hydroxylated monoclinic HfO2(-111), with 2.3 terminal OH and 2.3 bridging OH per nm², C atom (in C8H8O2Ru; bonded to 2 H and 2 C; one of 2 alike) of the adsorbed product of the step Ru(chd)(CO)3 → Ru(chd)(CO)2* + CO (chd = 1,3-cyclohexadiene), coverage 0.76 per nm² / PBEsol ΔSCF on r2SCAN+rVV10 geometries (remark: not checked against measurements; the product may have lower forms) / core-level C 1s binding-energy shift (relative to C bonded to 2 H and 2 C in gaseous Ru(chd)(CO)3) -0.91 eV
nitrided SiO2/4H-SiC(11-20), C atom (bonded to 3 Si at 1.78 to 1.79 Å; 0.0 Å from the defect's centre; 0.7 Å into the 4H-SiC from the interface) at a C dangling bond (backed by three Si) (charge -1; 0.7 Å into the 4H-SiC from the interface) in a stack / r2SCAN ΔSCF on HSE06 geometries (remark: atoms' shifts narrowly missed their lab check; one small model of the interface) / C 1s BE shift (reference: mean peak position inside defect-free 4H-SiC) -2.01 eV
bare Si(100) in the p(2×2) buckled-dimer reconstruction, C atom (bonded to H, O and 2 C) of intact adsorbed iPrOH, surface coverage 0.85 nm⁻² / HSE06 ΔSCF on r2SCAN+rVV10 geometries (remark: not checked against measurements; less sure, as electrons probably drifted into a level that the hole pulls down) / core-level C 1s binding-energy shift (relative to C bonded to H, O and 2 C in gaseous iPrOH) 0.22 eV
dehydrated amorphous SiO2 surface exposing strained silicon atoms and bearing 1.4 free OH groups per square nanometer, C atom (bonded to 3 H and Al; C-Al 1.95 Å) of intact adsorbed AlMe2(OiPr), surface coverage 0.69 nm⁻² / r2SCAN ΔSCF on r2SCAN+rVV10 geometries (remark: not checked against measurements; one small patch, and a learned potential made the glass; the surface is metastable, as it has a lower form; at best metastable, as a reacted form is lower) / C 1s binding energy shift relative to C bonded to 3 H and Al in gas-phase AlMe2(OiPr) -0.04 eV / initial-state part of the C 1s shift (relative to C bonded to 3 H and Al in gaseous AlMe2(OiPr)) 0.57 eV / final-state (screening) part of the C 1s shift (relative to C bonded to 3 H and Al in gaseous AlMe2(OiPr)) -0.61 eV
diamond (carbon), Al_C–H_i center, charge 0, atom: C with 3 C at 1.49 to 1.52 Å and 1 Al at 1.72 Å, 1.7 Å from the defect / PBEsol ΔSCF on r2SCAN geometries (remark: such values missed their lab check) / C 1s BE shift vs. pristine crystal -1.93 eV
β-silicon nitride, B_Si–C_N center, charge 0, on the N site with 3 Si at 1.73 Å, atom: C with 1 B at 1.75 Å, 1 N at 1.87 Å and 2 Si at 1.89 Å, part of the defect / r2SCAN ΔSCF (remark: such values missed their lab check) / C 1s core-level binding energy shift relative to substitutional C on the Si site in charge state 0 -5.17 eV / C 1s initial-state CLS vs. C_Si (q = 0) -4.74 eV / final-state contribution to the C 1s core-level shift relative to C on the Si site in charge state 0 -0.43 eV
pristine Pt(111), C atom (in C9H9O3Ru; bonded to 2 H and C, and to Pt of the surface) of the adsorbed product of the step Ru(dmbd)(CO)3 → C9H9O3Ru* + H* (Ru(dmbd)(CO)3 dissociates at a C-H bond of one of the diene's methyls; dmbd = 2,3-dimethylbutadiene), surface coverage 0.94 nm⁻² / RPBE ΔSCF on r2SCAN+rVV10 geometries (remark: not checked against measurements; the program warned about the relaxation's electronic state; the product may have lower forms) / core-level C 1s binding-energy shift (relative to C bonded to 2 H, C and Ru in gaseous Ru(dmbd)(CO)3, after adding the adsorbate-free surface's work function) -0.58 eV
pristine Co(0001), C atom (in CH3Ga; bonded to 3 H and Ga) of reacted GaMe3 (split into CH3Ga (on Co) and 2 × CH3 (on Co)), surface coverage 1.19 nm⁻² / PBEsol ΔSCF on r2SCAN+rVV10 geometries (remark: not checked against measurements; other products may be lower; the hole is probably overscreened in this small cell) / shift in carbon 1s binding energy from that of carbon bonded to 3 H and Ga in trimethylgallium vapour, on adding the work function of the surface without the adsorbate -0.57 eV
pristine Mo(110), C atom (bonded to 2 H, O and C; one of 4 alike) of intact adsorbed Si(OEt)4, surface coverage 0.89 nm⁻² / RPBE ΔSCF on r2SCAN+rVV10 geometries (remark: not checked against measurements; partly dissociated, with a bond stretched by over 18%) / core-level C 1s binding-energy shift (relative to C bonded to 2 H, O and C in gaseous Si(OEt)4, after adding the adsorbate-free surface's work function) -1.08 eV
bare non-crystalline InGaZnO4, C atom (in C2H5; bonded to 3 H and C) of reacted GaEt3 (split into C4H10Ga (on O) and C2H5 (on Ga)), surface coverage 0.86 nm⁻² / PBEsol ΔSCF on r2SCAN+rVV10 geometries (remark: not checked against measurements; one small patch, and a learned potential made the glass; other products may be lower) / C 1s core-level shift with respect to C bound to 3 H and one C in gas-phase triethylgallium -0.28 eV
hydroxylated m-ZrO2(-111) at a bridging OH coverage of 4.5 nm⁻², C atom (in C6H18N3Zr; bonded to 3 H and N; one of 6 alike) of the adsorbed product of the step O-H* + Zr(NMe2)4 → O-Zr(NMe2)3* + HNMe2, surface coverage 0.75 nm⁻² / PBEsol ΔSCF on r2SCAN+rVV10 geometries (remark: not checked against measurements; the product may have lower forms) / ΔBE(C 1s) relative to C bound to 3 H and N in Zr(NMe2)4(g) -0.91 eV
Ru(0001)-(2×2) with 0.25 ML of O in hcp sites, C atom (bonded to 2 C and N) of intact adsorbed aniline, surface coverage 0.99 nm⁻² / RPBE ΔSCF on r2SCAN+rVV10 geometries (remark: not checked against measurements) / core-level C 1s binding-energy shift (relative to C bonded to N and 2 C in gaseous aniline, after adding the adsorbate-free surface's work function) -0.80 eV
bare Si0.5Ge0.5(100), with buckled dimers (p(2×2)), C atom (in C4H10Al; bonded to 3 H and C; one of 2 alike) of reacted AlEt3 (split into C4H10Al (on Ge) and C2H5 (on Si)), coverage 0.82 per nm² / HSE06 ΔSCF on r2SCAN+rVV10 geometries (remark: not checked against measurements; one random arrangement of the alloy; other products may be lower) / carbon 1s core-electron binding energy shift (ΔCEBE) relative to the C site bonded to 3 H and one C in gaseous Al(C2H5)3 -0.93 eV
pristine Rh(111), C atom (in C8H10O2Ru; bonded to 2 H, C and Ru; one of 2 alike) of the adsorbed product of the step Ru(dmbd)(CO)3 → Ru(dmbd)(CO)2* + CO* (dmbd = 2,3-dimethylbutadiene), surface coverage 1.01 nm⁻² / PBEsol ΔSCF on r2SCAN+rVV10 geometries (remark: not checked against measurements; the product may have lower forms; a charge-transfer final state, so the main line may lie higher) / core-level C 1s binding-energy shift (relative to C bonded to 2 H, C and Ru in gaseous Ru(dmbd)(CO)3, after adding the adsorbate-free surface's work function) -1.27 eV
bixbyite-phase In2O3(111) after hydroxylation, with 3.4 OH/nm² in bridging positions, C atom (in C6H18HfN3; bonded to 3 H and N; one of 6 alike) of the adsorbed product of the step O-H* + Hf(NMe2)4 → O-Hf(NMe2)3* + HNMe2, surface coverage 0.56 nm⁻² / HSE06 ΔSCF on r2SCAN+rVV10 geometries (remark: not checked against measurements; the product may have lower forms) / C 1s CLS vs. the C site with one N and 3 H as bonded neighbours in gas-phase TDMAHf -1.44 eV
bare TiN(100) surface, C atom (in C8H10O2Ru; bonded to 3 C and Ru; one of 2 alike) of the adsorbed product of the step Ru(dmbd)(CO)3 → Ru(dmbd)(CO)2* + CO* (dmbd = 2,3-dimethylbutadiene), surface coverage 0.86 nm⁻² / RPBE ΔSCF on r2SCAN+rVV10 geometries (remark: not checked against measurements; the product may have lower forms; a charge-transfer final state, so the main line may lie higher) / core-level C 1s binding-energy shift (relative to C bonded to 3 C and Ru in gaseous Ru(dmbd)(CO)3, after adding the adsorbate-free surface's work function) -3.28 eV
bare W(110), C atom (in C4H12N2Sn; bonded to 3 H and N; one of 4 alike) of reacted Sn(NMe2)4 (split into C4H12N2Sn (on W) and 2 × C2H6N (on W)), coverage 0.88 per nm² / PBEsol ΔSCF on r2SCAN+rVV10 geometries (remark: not checked against measurements; other products may be lower; the hole is probably overscreened in this small cell; a charge-transfer final state, so the main line may lie higher) / C 1s BE shift vs. C bonded to 3 H and N in Sn(NMe2)4(g) (WF of adsorbate-free surface added) 0.05 eV
AlN(0001) with 75% NH2 and 25% NH3 on the top-layer Al sites, C atom (bonded to 3 H and Al; one of 2 alike) of intact adsorbed AlMe2Cl, surface coverage 1.00 nm⁻² / PBEsol ΔSCF on r2SCAN+rVV10 geometries (remark: not checked against measurements; the slab has an unscreened polarization field) / C 1s binding energy shift relative to C bonded to 3 H and Al in gas-phase AlMe2Cl -2.80 eV
hydroxylated α-Al2O3(0001), with 15.3 bridging OH per nm², C atom (in C7H9Ru; bonded to 3 C and Ru) of the adsorbed product of the step O-H* + Ru(EtCp)2 → O-Ru(EtCp)* + EtCpH, coverage 0.73 per nm² / HSE06 ΔSCF on r2SCAN+rVV10 geometries (remark: not checked against measurements; the product may have lower forms) / core-level C 1s binding-energy shift (relative to C bonded to 3 C and Ru in gaseous Ru(EtCp)2) -1.03 eV
pristine Cu(111), C atom (bonded to O and 2 C, and to Cu of the surface; C-O 1.44 Å, C-C 1.47 to 1.52 Å, C-surface Cu 2.05 Å) of intact adsorbed hexafluoroacetylacetone (enol), surface coverage 1.14 nm⁻² / RPBE ΔSCF on r2SCAN+rVV10 geometries (remark: not checked against measurements) / core-level C 1s binding-energy shift (relative to C bonded to O and 2 C in gaseous Hhfac, 1.31, 1.36 and 1.52 Å from its heavy neighbours, after adding the adsorbate-free surface's work function) -4.05 eV
clean (010)-oriented NiSi surface (Pnma convention, b shorter than a and c), C atom (in C2F3O; bonded to 3 F and C) of reacted CF3COOH (split into OH (on Si) and C2F3O (on Ni and Si)), surface coverage 0.89 nm⁻² / r2SCAN ΔSCF on r2SCAN+rVV10 geometries (remark: not checked against measurements; the thin slab distorts; the surface is metastable, as it has a lower form; other products may be lower) / C 1s core-level shift relative to C bonded to 3 F and one C in gas-phase CF3COOH after adding the work function of the adsorbate-free surface -3.49 eV / ΔBE_initial(C 1s) vs C bonded to 3 F and C in gas-phase CF3COOH (adsorbate-free surface WF added) -0.89 eV / core-hole relaxation part of the work-function-corrected ΔEB(C 1s) w.r.t. C attached to 3 F and C in gas-phase CF3COOH (adsorbate-free surface's φ added) -2.60 eV